{"compound": "third intermediate of the wet etch of Y2O3 by aqueous H3PO4, for cleavage of the Y-O bond of the cluster YCl2(H2O)-OY(OH)2(H2O)", "system": "3 further explicit waters, etchant at 1 mol/L, a path on which the metal first binds the new group; at this point: with the bond whole and a new group other than water on the metal", "method": "ωB97M-V/SMD//B3LYP-D4", "Wiberg bond index (WBI) for the Y-O bond to the departing group": 0.22, "IAO net charge q(Y) of the central atom [e]": 1.19, "charge of the departing O atom in the intrinsic atomic orbital basis [e]": -0.66}